First-principles data

Compound & System & Functional & Remark & Result \\
\hline
amorphous SiO$_2$ slab terminated with OH at an areal density of 4.1 nm⁻² & etch step (*O)3SiF + CF2(g) → (*O)2SiF-CF2-*O (CF2 inserting into the Si-O back bond), at a site with one Si that starts bonded to F at 1.56, O at 1.61, O at 1.62 and O at 1.63 Å, whose 1.61 Å bond breaks, 1.45 nm² cell & r2SCAN+rVV10 & this method missed its lab check on barriers; one patch of a glass that a learned potential made; one site of one small amorphous model; the surface is metastable, as it has a lower form & activation barrier (from the adsorbed state) 0.55 eV; transition-state energy (relative to the separated reactants) 0.07 eV; reverse barrier 0.78 eV \\
chlorine-covered silicon (001)-2×1 surface with its in-plane lattice parameter changed by +3.0% & reaction SiCl2(g) + Cl* → SiCl3* (insertion in a surface bond) at a surface Si atom, 2.51 nm² cell & r2SCAN+rVV10 & not checked against measurements & activation barrier (from the adsorbed state) 0.26 eV; transition-state energy (relative to the separated reactants) -0.01 eV; reverse barrier 1.84 eV; overall barrier (largest rise from any state to a later one) 0.26 eV \\